Li₃Mg₅PbSb₃ (R3m); r²SCAN+rVV10; calculated minimum vertical band gap in the presence of SOC: 0.87 eV
LaAu₄Ga₂Al (R-3m); r2SCAN; ratio of absorption cross-section to particle volume for a small sphere suspended in water at wavelengths of 400 to 700 nm: 15 μm²/μm³; ratio of absorption cross-section to particle volume for a small sphere suspended in water at wavelengths of 700 to 1350 nm: 3.8 μm²/μm³
Ba₂AgP (R-3m); r²SCAN+rVV10; V_zz at the Ba nucleus: 3.97 ×10²¹ V/m²; EFG asymmetry parameter η at the Ba site: 0.00; absolute value of the nuclear quadrupole coupling constant of barium: 22.7 MHz; maximum barium nuclear quadrupole resonance (NQR) frequency: 11.3 MHz; V_zz at the Ag nucleus: 0.64 ×10²¹ V/m²; EFG asymmetry parameter η at the Ag site: 0.00
Tl₅PaTe₄ (C2/m); r²SCAN+rVV10; average volume per atom: 34.1 A^3/atom
YScMn₂Si₂C (Cm); r2SCAN; resistivity–mean free path product along the worst axis: 60.3 ×10⁻¹⁶ Ω m²; current spin polarization: -2 %
La₄Mn₂As₅ (P-3m1); r²SCAN+rVV10; magnetic moment per atom: 0.00 μ_B/atom
Cu₅Sb (Cmmm); r2SCAN; E_f: 0.08 eV/atom
CuHPO₃·2H₂O (P2₁2₁2₁); r2SCAN; stiffness coefficient c44: 19.9 GPa; stiffness coefficient c55: 26.3 GPa; stiffness coefficient c66: 33.5 GPa